According to r²SCAN, KSc$_{8}$Hf$_{4}$C$_{9}$Cl$_{6}$ [C2/m] has an atomic volume of 16.9 Å³ per atom.

According to r²SCAN, a (010)-oriented CoSb$_{2}$ surface [P2$_{1}$2$_{1}$2] (no spin) has a vacuum work function of 4.70 eV.

According to r²SCAN, TiTaN$_{2}$ [P6$_{3}$/mmc] has a D$_{calc}$ of 10.59 g/cm³, a cohesive energy (E$_{coh}$) of 7.14 eV/atom and a density of states at the Fermi level of 0.465 per eV per atom.

According to r²SCAN+rVV10, a (100)-oriented MgAlSbTe surface [Pmn2$_{1}$] has a γ$_{surf}$ of 0.60 J/m^2.

According to r²SCAN, KEuF4 [Pnma] has a D$_{calc}$ of 5.10 g/cm³, an energy relative to the most stable decomposition products of -10 meV/atom and a cohesive energy (E$_{coh}$) of 4.79 eV/atom.

At the r²SCAN level, MgAl$_{10}$O$_{16}$ [R3m] shows an atomic volume of 9.3 Å³ per atom.

According to HSE06, LiCa5V3O9 [Cm] (remark: the magnetic order is undecided) has a largest local moment of 2.19 μ_B, a volume magnetization μ$_{0M}$ of 0.11 T and a magnetic energy difference ΔE = E$_{other}$ − E$_{FM}$ (lowest-energy other order) of -36 meV per magnetic atom.

At the PBEsol level, Ac6N5F [C2/m] shows a magnetic moment per atom of 0.00 μB per atom.

At the r²SCAN level, MgBeSiC$_{2}$ [P3m1] shows a modulus of rigidity of 135 GPa and a Young's modulus of 318 GPa.

According to r²SCAN, the (010) face of calciolangbeinite (K$_{2}$Ca$_{2}$(SO$_{4}$)$_{3}$) [P2$_{1}$2$_{1}$2$_{1}$] has a γ$_{surf}$ of 0.59 J/m^2.

At the r²SCAN level, Ho2CrO6 [C2/c] (remark: 4f moments left out) shows a magnetic moment per atom of 0.00 μB per atom.

At the HSE06 level, Ba$_{2}$InSbTe$_{2}$ [Pnma] shows an atomic volume of 38.1 Å³ per atom.

According to r²SCAN, a (310)-oriented ScHf$_{5}$N$_{3}$ surface [C2/m] has a γ$_{surf}$ of 2.44 J/m^2.

At the r²SCAN level, Ca$_{4}$RuO$_{6}$ [R$\bar{3}$c] shows a modulus of rigidity of 60 GPa and a Young's modulus of 153 GPa.

According to r²SCAN+rVV10, AgScHf$_{2}$S$_{6}$ [P$\bar{3}$1m] has a formation energy from the elements of -1.65 eV/atom.

At the r²SCAN level, Ba$_{4}$Sr$_{5}$Mn$_{8}$GeO$_{27}$ [R$\bar{3}$m] shows a formation energy from the elements of -2.56 eV/atom.